Ca5Ga2N4 [Cmce] by DFT (r2SCAN) → Ca root mean square displacement (1D RMSD) at 0 K 0.049 Å, Ga root mean square displacement (1D RMSD) at 0 K 0.043 Å, N root mean square displacement (1D RMSD) at 0 K 0.058 Å
ScIn<sub>2</sub>CrO<sub>6</sub> [R3] by r²SCAN+U → Sc root mean square displacement (1D RMSD) at 0 K 0.040 Å, In root mean square displacement (1D RMSD) at 0 K 0.033 Å, Cr root mean square displacement (1D RMSD) at 0 K 0.035 Å, O root mean square displacement (1D RMSD) at 0 K 0.053 Å
Ba<sub>2</sub>Si [Pnma] by DFT (r2SCAN) → Ba root mean square displacement (1D RMSD) at 0 K 0.047 Å, Si root mean square displacement (1D RMSD) at 0 K 0.064 Å
2H-MoSeS by r²SCAN+rVV10 → Mo root mean square displacement (1D RMSD) at 0 K 0.032 Å, Se root mean square displacement (1D RMSD) at 0 K 0.037 Å, S root mean square displacement (1D RMSD) at 0 K 0.045 Å
ZrTa<sub>2</sub>N [P4/nmm] by DFT (r2SCAN) → Zr root mean square displacement (1D RMSD) at 0 K 0.033 Å, Ta root mean square displacement (1D RMSD) at 0 K 0.028 Å, N root mean square displacement (1D RMSD) at 0 K 0.052 Å
Cr<sub>2</sub>MoSiO<sub>6</sub> [P1] by r²SCAN+U → Cr root mean square displacement (1D RMSD) at 0 K 0.038 Å, Mo root mean square displacement (1D RMSD) at 0 K 0.031 Å, Si root mean square displacement (1D RMSD) at 0 K 0.040 Å, O root mean square displacement (1D RMSD) at 0 K 0.050 Å
Zr5AgSn3 [P63/mcm] by DFT (r2SCAN) → Zr root mean square displacement (1D RMSD) at 0 K 0.039 Å, Ag root mean square displacement (1D RMSD) at 0 K 0.047 Å, Sn root mean square displacement (1D RMSD) at 0 K 0.036 Å
AlB2-type MnB<sub>2</sub> [P6/mmm] by DFT (r2SCAN) → Mn root mean square displacement (1D RMSD) at 0 K 0.039 Å, B root mean square displacement (1D RMSD) at 0 K 0.053 Å
In(TeO<sub>3</sub>)Cl [P2<sub>1</sub>/c] by r²SCAN+rVV10 → In root mean square displacement (1D RMSD) at 0 K 0.037 Å, Te root mean square displacement (1D RMSD) at 0 K 0.034 Å, Cl root mean square displacement (1D RMSD) at 0 K 0.058 Å, O root mean square displacement (1D RMSD) at 0 K 0.060 Å
LaYS3 [P21/m] by DFT (r2SCAN) → La root mean square displacement (1D RMSD) at 0 K 0.036 Å, Y root mean square displacement (1D RMSD) at 0 K 0.040 Å, S root mean square displacement (1D RMSD) at 0 K 0.052 Å
BaMg<sub>2</sub>FeH<sub>8</sub> [P-3m1] by DFT (r2SCAN) → Ba root mean square displacement (1D RMSD) at 0 K 0.038 Å, Mg root mean square displacement (1D RMSD) at 0 K 0.057 Å, Fe root mean square displacement (1D RMSD) at 0 K 0.040 Å, H root mean square displacement (1D RMSD) at 0 K 0.141 Å
Cu<sub>2</sub>MnGeS<sub>4</sub> [I-42m] by DFT (r2SCAN) → Cu root mean square displacement (1D RMSD) at 0 K 0.053 Å, Mn root mean square displacement (1D RMSD) at 0 K 0.051 Å, Ge root mean square displacement (1D RMSD) at 0 K 0.041 Å, S root mean square displacement (1D RMSD) at 0 K 0.050 Å
MnPF [P-1] by DFT (r2SCAN) → Mn root mean square displacement (1D RMSD) at 0 K 0.048 Å, P root mean square displacement (1D RMSD) at 0 K 0.053 Å, F root mean square displacement (1D RMSD) at 0 K 0.066 Å
AgMnPdO<sub>4</sub> [Imma] by r²SCAN+U → Ag root mean square displacement (1D RMSD) at 0 K 0.043 Å, Mn root mean square displacement (1D RMSD) at 0 K 0.040 Å, Pd root mean square displacement (1D RMSD) at 0 K 0.031 Å, O root mean square displacement (1D RMSD) at 0 K 0.054 Å
Tb<sub>3</sub>Mn<sub>3</sub>Ga<sub>2</sub>Si [P-62m] by DFT (r2SCAN) → Tb root mean square displacement (1D RMSD) at 0 K 0.035 Å, Mn root mean square displacement (1D RMSD) at 0 K 0.047 Å, Ga root mean square displacement (1D RMSD) at 0 K 0.042 Å, Si root mean square displacement (1D RMSD) at 0 K 0.053 Å
Ag<sub>2</sub>ZnSnS<sub>4</sub> [I-4] by DFT (r2SCAN) → Ag root mean square displacement (1D RMSD) at 0 K 0.056 Å, Zn root mean square displacement (1D RMSD) at 0 K 0.051 Å, Sn root mean square displacement (1D RMSD) at 0 K 0.040 Å, S root mean square displacement (1D RMSD) at 0 K 0.054 Å
LaAsO<sub>3</sub> [P2<sub>1</sub>/m] by DFT (r2SCAN) → La root mean square displacement (1D RMSD) at 0 K 0.035 Å, As root mean square displacement (1D RMSD) at 0 K 0.037 Å, O root mean square displacement (1D RMSD) at 0 K 0.062 Å
Sr<sub>3</sub>Ta<sub>2</sub>O<sub>8</sub> [C2/c] by DFT (r2SCAN) → Sr root mean square displacement (1D RMSD) at 0 K 0.039 Å, Ta root mean square displacement (1D RMSD) at 0 K 0.028 Å, O root mean square displacement (1D RMSD) at 0 K 0.056 Å
MgGaON [Pca2<sub>1</sub>] by DFT (r2SCAN) → Mg root mean square displacement (1D RMSD) at 0 K 0.049 Å, Ga root mean square displacement (1D RMSD) at 0 K 0.036 Å, O root mean square displacement (1D RMSD) at 0 K 0.053 Å, N root mean square displacement (1D RMSD) at 0 K 0.050 Å
CsFe2F6 [Pnma] by r²SCAN+U → Cs root mean square displacement (1D RMSD) at 0 K 0.052 Å, Fe root mean square displacement (1D RMSD) at 0 K 0.043 Å, F root mean square displacement (1D RMSD) at 0 K 0.069 Å
Ca<sub>3</sub>GeSe<sub>4</sub> [Pmm2] by r²SCAN+rVV10 → Ca root mean square displacement (1D RMSD) at 0 K 0.051 Å, Ge root mean square displacement (1D RMSD) at 0 K 0.054 Å, Se root mean square displacement (1D RMSD) at 0 K 0.044 Å
C<sub>12</sub>H<sub>24</sub>INaO<sub>6</sub> [R-3] by r²SCAN+rVV10 → Na root mean square displacement (1D RMSD) at 0 K 0.064 Å, H root mean square displacement (1D RMSD) at 0 K 0.139 Å, C root mean square displacement (1D RMSD) at 0 K 0.074 Å, O root mean square displacement (1D RMSD) at 0 K 0.072 Å, I root mean square displacement (1D RMSD) at 0 K 0.062 Å
Mg<sub>14</sub>NiMnO<sub>16</sub> [P4/mmm] by r²SCAN+U → Mg root mean square displacement (1D RMSD) at 0 K 0.047 Å, Ni root mean square displacement (1D RMSD) at 0 K 0.037 Å, Mn root mean square displacement (1D RMSD) at 0 K 0.039 Å, O root mean square displacement (1D RMSD) at 0 K 0.051 Å
double perovskite Sr<sub>2</sub>NdTaO<sub>6</sub> by DFT (r2SCAN) → Sr root mean square displacement (1D RMSD) at 0 K 0.042 Å, Nd root mean square displacement (1D RMSD) at 0 K 0.032 Å, Ta root mean square displacement (1D RMSD) at 0 K 0.027 Å, O root mean square displacement (1D RMSD) at 0 K 0.061 Å